First-principles data

Formula  System  Theory  Remark  Length of the new Mo-O bond in the product [Å]
methylated amorphous SiO2 (a model of SiOCH), with 2.8 Si-CH3 and 1.4 OH per nm²  reaction Mo(CO)6 → Mo(CO)5* + CO, 1.45 nm² cell  r²SCAN+rVV10  one patch of a glass that a learned potential made; the slab may have a lower form  2.44